Simulation summary

DFT-HSE06 gives interstitial O near the interface of Al2O3 on cation-terminated In0.5Ga0.5As(001) (0.7 Å into the In0.5Ga0.5As from interface 2, the lower cation-terminated (001) face of In0.5Ga0.5As against Al2O3, bonded to 1 As + 1 In at charge +2, bonded to 1 Al + 1 Ga + 1 In at charge -2) (remark: one site in one model; a metastable level; includes a wider rearrangement of the stack; the defect moves or rebonds away from this site; not converged with the cell's size; a charge may be bound only by the small cell; its depth differs with its charge; this method missed its lab check) a defect transition level (-1/-2) above EV of In0.5Ga0.5As of 0.06 eV, a distance below the In0.5Ga0.5As CBM of the Fermi level at which charge states -1 and -2 have equal formation energy of 0.46 eV, a trap energy ET − EV for the -1/-2 transition, with respect to the a-Al2O3 valence band of 1.99 eV and a conduction band minimum of amorphous Al2O3 minus the (-1/-2) charge transition level of 3.45 eV.